{"compound": "a-InGaZnO₄ (low density, 5.53 g/cc)", "system": "O atom (bonded to 3 In and 1 Zn; 3.11 Å from the defect) at interstitial H (charge -1; as a hydroxyl; nearest metals In at 2.5 Å, In at 2.7 Å, Ga at 2.9 Å, In at 3.0 Å and Ga at 3.0 Å)", "method": "HSE06 on r2SCAN geometries", "remark": "such values missed their lab check; a learned potential made the glass; it may ionize in a larger cell; metals trap two of the electrons, and in HSE06 such forms are almost never as stable as charge +1", "C_Q(¹⁷O) [MHz]": 2.45}
{"compound": "reaction Ti(N(CH3)2)2(NH2)Cl2* → Ti(N(CH3)2)2(NH2)Cl* + Cl* on N/Ti-terminated TiN(100)", "method": "harmonic transition-state theory on RPBE//rev-vdW-DF2", "log₁₀ of the forward rate constant kf (s⁻¹) at 200 °C": 7.6, "log₁₀ of the forward rate constant kf (s⁻¹) at 300 °C": 8.5, "log₁₀ of the forward rate constant kf (s⁻¹) at 400 °C": 9.1, "log10(k_rev/s⁻¹) at 300 °C, per site at unit coverages": 6.7}
{"compound": "α-cristobalite SiO₂(101) slab with 4.9 single Si–OH groups per square nanometer of surface", "system": "reaction O-H* + AlMe2(OiPr) → O-AlMe2* + iPrOH (first ligand exchange), 1.63 nm² cell", "method": "r2SCAN+rVV10", "length of the newly formed Al–O bond in the product [Å]": 1.74}
{"compound": "hydroxylated (-111) surface of monoclinic HfO₂ with 2.3 terminal OH/nm² and 2.3 bridging OH/nm²", "system": "loss peak (mostly the O-H stretch of hydrogen-bonded OH bonded to two Hf) in the infrared difference spectrum (after less before, reacting groups only, field normal to the surface, 20 cm-1 line width) of the step O-H* + HfCl4 → O-HfCl3* + HCl, 1.3 nm² cell", "method": "r2SCAN+rVV10", "remark": "such values missed their lab check in r2SCAN+rVV10; the product may have lower forms", "harmonic vibrational frequency [cm^-1]": 3113}
{"compound": "HCOOH(a) → HCO(a) + OH(a) on chlorine-precovered molybdenum (110) at 5.3 Cl nm⁻²", "system": "1.12 nm² cell", "method": "rev-vdW-DF2", "remark": "the layer rearranges into a higher form than its reference, and a lower one may exist", "transition-state C–O bond length for the bond being broken [Å]": 1.90, "ν‡ (magnitude of the imaginary frequency, fixed slab) [cm^-1]": 360, "net Bader charge of the adsorbate at the transition state [e]": -1.17, "ZPE correction to Ea,fwd [eV]": -0.07}
{"compound": "[1-100]-tilt symmetric grain boundary on (33-64) in hcp-Ru", "method": "LAK + Landauer transport", "remark": "the same calculation in r2SCAN missed its lab check; a lower structure may exist; may depend on the cell's size", "areal resistance [fΩ m²]": 0.609, "⟨R⟩, average electron reflection probability [%]": 49.6, "Landauer conductance per unit area [×10¹⁵ S/m²]": 0.8146}
{"compound": "Si(100)-(2×1):H with one H bonded to each Si of every dimer", "system": "band of the C-H stretch of CH3 bonded to N (one mode per cell) at the reacting site after the step Si-H* + Hf(NEtMe)4 → Si-NEtMe* + HfH(NEtMe)3, 1.2 nm² cell", "method": "r2SCAN+rVV10", "remark": "the product may have lower forms", "harmonic vibrational frequency [cm^-1]": 3032, "anharmonic frequency (Morse estimate) [cm^-1]": 2899, "vibrational wavenumber in the harmonic approximation with hydrogen exchanged for deuterium [cm^-1]": 2239}